Computed values

## KHgScS3 [#11]
r2SCAN+rVV10 results
volume: 24.6 Å³ per atom